* Al0.375In0.625As/Ga0.375In0.625As heterostructure (substrate: InP(110)): HSE06 with spin–orbit coupling conduction band discontinuity ΔEc (positive if higher in Ga0.375In0.625As) -0.416 eV, valence band discontinuity ΔEv (positive if higher in Al0.375In0.625As) -0.193 eV, calculated Eg(In0.625Al0.375As) 1.16 eV, calculated Eg(In0.625Ga0.375As) 0.553 eV